tetragonal TiRh₅As [P4/mmm, no. 123], substitutional Ir impurity at the Rh site (11-fold site), site fraction 1/20
functional: r2SCAN+SOC
density of states within about 0.4 eV of the Fermi level: 0.743 states/eV per atom

tetragonal YMn₈Fe₄ [I4/mmm, no. 139]
functional: PBEsol
remark: doubtful: it relaxed to a cell whose proportions differ from the given one's by over 8%
density of states within about 0.4 eV of the Fermi level: 1.323 states/eV per atom
spin polarisation near the Fermi level: 3.61 %
largest spin moment on one atom: 1.242 μB